Simulation summary

Crystal & Symmetry & System & Method & Remark & Surface energy [J/m2] \\
\hline
HgZnSe2 & Pna21 & (100) surface, 14.3 Å film & PBEsol+D3(BJ) & doubtful: it includes the strain energy of another functional's geometry & 0.47 \\
Ca3Bi2Sb & P63/mcm, hexagonal & (10-10) face, 21.5 Å slab & SCAN+rVV10 & doubtful: it includes the strain energy of another functional's geometry & 0.72 \\
HfCoSi & I4/mmm, tetragonal & (1 0 0) face, 9.2 Å slab & HSE & doubtful: it includes the strain energy of another functional's geometry & 2.68 \\
BaPt2Al2 & P4/nmm, tetragonal & (1 0 0) face, 6.6 Å slab & rev-vdW-DF2 & doubtful: it includes the strain energy of another functional's geometry & 0.99 \\
Y3Cu2 & Cmmm, orthorhombic & (1 1 0) face, 4.2 Å slab & MACE-MPA-0 (machine-learned potential) & - & 1.06 \\
MgRh4Ge6 & I-42m, tetragonal & (0 0 1) face, 9.0 Å slab & PET-OMAD-S (machine-learned potential) & - & 1.47 \\
Y4PtZn2Al & R-3m, rhombohedral & (11-20) face, 7.5 Å slab & HSE & doubtful: it includes the strain energy of another functional's geometry & 1.13 \\
Hf4C3N & P4/mmm, tetragonal & (1 1 0) face, 9.2 Å slab & PET-MAD-S 1.6 (machine-learned potential) & - & 1.73 \\